Simulation summary

Calculations on a Mn_Al center in aluminum nitride AlN (charge +2, spin 1, about C3v symmetry, nucleus: Al with 4 N at 1.86 to 1.98 Å, 3.15 Å from the atom with the most spin, mean of 6 alike) with HSE06 (remark: the isotropic part lacks core polarization) yield a principal ²⁷Al hyperfine coupling of smallest magnitude of 6.48 MHz, an intermediate-magnitude principal component of A(²⁷Al) of 6.73 MHz and a largest-magnitude principal value of the ²⁷Al hyperfine tensor of 9.57 MHz. Calculations on a Nb_Al center in alpha-Al2O3 (charge 0, spin 1, about C3 symmetry, nucleus: Al with 6 O at 1.84 to 1.97 Å, 2.86 Å from the atom with the most spin, mean of 3 alike) with HSE06 (remark: the isotropic part lacks core polarization) yield a principal ²⁷Al hyperfine coupling of smallest magnitude of 0.80 MHz, an intermediate-magnitude principal component of A(²⁷Al) of 0.88 MHz and a largest-magnitude principal value of the ²⁷Al hyperfine tensor of 2.96 MHz. Calculations on Al on Ga's site next to Fe on Ga's site in wurtzite GaN (P63mc) (charge 0, spin 5/2, about C1 symmetry, nucleus: Al with 4 N at 1.89 to 1.91 Å, part of the defect, 3.18 Å from the atom with the most spin) with HSE06 (remark: the isotropic part lacks core polarization) yield a principal ²⁷Al hyperfine coupling of smallest magnitude of 1.59 MHz, an intermediate-magnitude principal component of A(²⁷Al) of 1.99 MHz and a largest-magnitude principal value of the ²⁷Al hyperfine tensor of 3.69 MHz. With HSE06, we obtain for an Al_Mg-V_Mg pair in magnesium oxide MgO (charge 0, spin 1/2, about Cs symmetry, nucleus: Al with 6 O at 1.91 to 2.06 Å, part of the defect, 3.58 Å from the atom with the most spin) (remark: HSE06, which gave the structure, may spread the hole too far; its structure isn't quite that of the measured centre; the isotropic part lacks core polarization) a principal ²⁷Al hyperfine coupling of smallest magnitude of -0.23 MHz, an intermediate-magnitude principal component of A(²⁷Al) of -1.32 MHz and a largest-magnitude principal value of the ²⁷Al hyperfine tensor of -1.34 MHz.